According to r2SCAN+U, trigonal Ni<sub>2</sub>PbRb<sub>3</sub>F<sub>9</sub> (P-3m1, No. 164) has a hole eff. mass (ab plane) of 1.8 m₀ and a hole effective mass along c of 5.8 m₀. According to r2SCAN+rVV10, orthorhombic NaPSe<sub>4</sub> (Ama2, No. 40) has an a-axis hole effective mass of 0.11 m₀, a b-axis hole effective mass of 1.4 m₀ and a hole effective mass along c of 3.1 m₀. According to r2SCAN+rVV10, WMoTe2Se2 (P-6m2) has a hole eff. mass (ab plane) of 0.93 m₀ and a hole effective mass along c of 11 m₀. At the r²SCAN level, triclinic Rb<sub>2</sub>IClF<sub>6</sub> (P1, No. 1) shows an effective mass of holes in the [11−1] direction of 4.7 m₀. At the r2SCAN+rVV10 level, monoclinic ZnCaRbCl<sub>5</sub> (C2/c, No. 15) shows a hole mass along an axis tilted 2° from [101] of 2.8 m₀, a hole mass along an axis tilted 2° from [10−1] of 7.5 m₀ and a b-axis hole effective mass of 8.0 m₀. At the r2SCAN+rVV10 level, monoclinic TmPr<sub>2</sub>K<sub>3</sub>Te<sub>6</sub> (C2/m, No. 12) shows an a-axis hole effective mass of 0.40 m₀, a b-axis hole effective mass of 0.40 m₀ and an out-of-plane hole effective mass (⊥ ab) of 2.1 m₀. According to r2SCAN+rVV10, monoclinic PaCuTl<sub>2</sub>Se<sub>4</sub> (P2/m, No. 10) has an effective mass of holes in the [10−1] direction of 0.22 m₀, a b-axis hole effective mass of 0.44 m₀ and a hole mass along an axis tilted 13° from [101] of 0.45 m₀. According to r2SCAN+rVV10, RbKMgCl4 (I4mm) has a hole eff. mass (ab plane) of 5.3 m₀ and a hole effective mass along c of 2.4 m₀.